Within ωB97X-D3(BJ), the post-reaction complex of the ligand exchange GeCl4 + Zn(C2H5)2 → GeCl3CH2CH3 + Zn(C2H5)Cl in the gas phase (in the singlet electronic state) is found to have an entropy at 298 K and 1 bar relative to the separated reactants of -153.3 J/(mol K) and a total Hirshfeld charge on the first reactant's atoms of -0.23 e.

Within r2SCAN+rVV10//PBE0-D3(BJ), the gas-phase reaction Ni(CH2CHCH2)2 → Ni + CH2CHCH2CH2CHCH2 (remark: not checked against measurements; a ground state's spin is unsure) is found to have a reaction enthalpy at 298 K of 361.7 kJ/mol.

An O atom (bonded to 1 In and 2 Ga; to 1 In, 2 Ga and 1 Zn without the defect; 2.27 Å from the defect) at interstitial H (charge +1; as a hydroxyl; nearest metals Zn at 2.4 Å, In at 2.7 Å, Ga at 2.8 Å, In at 2.8 Å and Zn at 3.0 Å) in In-Ga-Zn oxide (amorphous, 5:1:3 metal atomic ratio) was studied in DFT (r2SCAN) (remark: such values missed their lab check; a learned potential made the glass), where its quadrupole coupling C_Q of ¹⁷O equals 4.90 MHz and its field-gradient asymmetry η equals 0.45.

Within optB88-vdW//r2SCAN+rVV10, the reaction Ru(dmbd)(CO)3 → C9H9O3Ru* + H* (by C-H scission; Ru(dmbd)(CO)3 = tricarbonyl(2,3-dimethylbutadiene)ruthenium) on a-MoO3 with 4.1 OH/nm² (Mo native oxide model) (1.46 nm² of surface per supercell) (remark: r2SCAN+rVV10 missed its lab check on barriers; from a constrained structure, not a true saddle; one patch of a glass that a learned potential made) is found to have a transition-state energy (relative to the separated reactants) of 0.24 eV.

Within PBEsol (partly with r2SCAN force constants) + T-matrix and Boltzmann transport, the Al vacancy in cubic aluminum antimonide (net charge -3 per defect, number density 1 x 10^20/cm^3, scattering by free charge carriers excluded) (remark: the same calculation in r2SCAN missed its lab check on dopants that give free carriers; the defect's scattering is probably a little low; the change in the bonds probably reaches beyond the atoms calculated; from a small supercell, whose images affect the defect strongly; a lower structure may have been missed; this charge state may not be the stable one) is found to have a lattice thermal conductivity at 200 K of 19.6 W/(m K), a lattice thermal conductivity at 400 K of 12.0 W/(m K) and a lattice thermal conductivity at 600 K of 8.82 W/(m K).

Within RPBE//rev-vdW-DF2, the elementary reaction SiH2Cl2* → SiHCl2* + H* on the Si-terminated (111) surface of C54-phase TiSi2 at a preadsorbed Br coverage of 8.8 nm⁻² (slab area 1.36 × 10⁻¹⁴ cm² per cell) (remark: not checked against measurements; the surface itself rearranges; the layer rearranges into a lower form than its reference; the layer rearranges into a higher form than its reference, and a lower one may exist; an adsorbed state may be short-lived; the layer has a lower arrangement that the search missed; the search may have missed a lower arrangement of the layer; may include a further rebuilding of the surface; the layer is metastable) is found to have a reaction energy (each species adsorbed separately) of 1.03 eV.

the first transition state in the aqueous cleavage of the Si-O bond of Si(OSi(OH)3)(OH)2-OSi(OH)3 (a cluster model of SiO2) by water (3 further explicit waters, in pure water, associative path; at this point: Si-O forms and 2 H transfers) was studied in ωB97M-V/SMD//B3LYP-D4, where its Si-O Wiberg bond order (bond to the leaving group) equals 0.61, its intrinsic atomic orbital charge on the central Si equals 1.87 e, its intrinsic atomic orbital charge on the leaving O equals -1.02 e and its Si-O Wiberg bond order (forming bond) equals 0.50.

WO2Cl2_ads → WO2Cl_ads + Cl_ads on silicon-terminated tetragonal WSi2(112) was studied in r2SCAN+rVV10//rev-vdW-DF2 (remark: this method puts whole depositions too far uphill), where its reaction energy (each species adsorbed separately) equals -1.03 eV.

Within DFT (PBEsol), a rutile TiO2/SiO2 (110) superlattice (1 and 1 cation planes in turn, stress-free, space group Pmm2, the ideal rutile cell's axes a ≤ b) (remark: not checked against measurements) is found to have a lattice constant a of 4.438 Å, a lattice constant b of 4.438 Å, a lattice constant c of 2.796 Å, a volume per formula unit of 27.53 Å³ and a largest deviation of a cell angle from 90° of 0.1 degrees.

the Li + Tl system (two neutral atoms in free space) (lowest-energy state found, classical scattering from the repulsive branch, as a function of c.m. collision energy) was studied in scalar-relativistic PBE0 (remark: not checked against measurements), where its momentum-transfer cross section (at 100 eV) equals 2.40 Å², its momentum-transfer cross section (at 300 eV) equals 1.27 Å², its momentum-transfer cross section (at 1000 eV) equals 0.563 Å² and its momentum-transfer cross section (at 3000 eV) equals 0.237 Å².

Within LAK + Boltzmann transport with a constant mean free path, PtTe in R-3m (r2SCAN-relaxed structure) (remark: the same calculation in r2SCAN missed its lab check; without dispersion, so weakly bound layers or chains may lie too far apart) is found to have an apparent carrier density from the size of the mean Hall coefficient at 295 K of 3.46 ×10²² cm⁻³ and a Hall mobility at 295 K per nm of mean free path of 1.45 cm²/(V s).

Within ωB97M-V//ωB97X-D3(BJ), gaseous RuI3 (name: ruthenium triiodide) (remark: a ground state's spin is unsure) is found to have a change in the cation's energy on relaxing from the neutral's geometry of 0.01 eV.